Si(100)-(2×1), with one H on each dimer atom, reaction Si-H* + BCl3 → Si-Cl* + BHCl2 (ligand's swap with surface hydrogen), 1.18 nm² cell
functional: transition-state theory on rev-vdW-DF2//r2SCAN+rVV10
remark: not checked against measurements
lg(r/s⁻¹) per vacant site for reaction from the gas phase at 100 °C and 1 Torr: -3.1
lg(r/s⁻¹) per vacant site for reaction from the gas phase at 200 °C and 1 Torr: -2.2
lg(r/s⁻¹) per vacant site for reaction from the gas phase at 300 °C and 1 Torr: -1.6
lg(r/s⁻¹) per vacant site for reaction from the gas phase at 400 °C and 1 Torr: -1.1
log10(kf/s⁻¹) at 100 °C starting from the adsorbed pre-reaction complex: 4.2
log10(kf/s⁻¹) at 200 °C starting from the adsorbed pre-reaction complex: 5.7